First-principles data

We ran PBEsol on diffusion of the interstitial H along the Σ5 (210)[001] symmetric tilt grain boundary in diamond-cubic Si (in the 0 charge state) (remark: not checked against measurements; a filled level lies in the conduction band, so the defect's own charge may not be the cell's) and found that its E_seg vs. the same defect in bulk Si (negative = bound) is -0.29 eV.